DFT results

We ran r2SCAN+rVV10 on the (111) surface of LiZnSb in F-43m (remark: may be polar) and found that its surface energy per unit area is 0.6 J/m².

When TmPt2Si2(1 0 1) in I4/mmm is calculated with r2SCAN meta-GGA, the surface energy per unit area is 1.4 J/m².

When CaPtSi(5 2 0) in P2_13 is calculated with r2SCAN meta-GGA, the surface energy per unit area is 1.3 J/m².

We ran r2SCAN meta-GGA on the (103) surface of SmPtSi in I41md and found that its surface energy per unit area is 1.5 J/m².

When half-Heusler ZrRhSb(1 1 1) is calculated with r2SCAN+rVV10 (remark: may be polar), the surface energy per unit area is 2.1 J/m².

When LuPt2Si(2 0 1) in Pnma is calculated with r2SCAN meta-GGA, the surface energy per unit area is 1.6 J/m².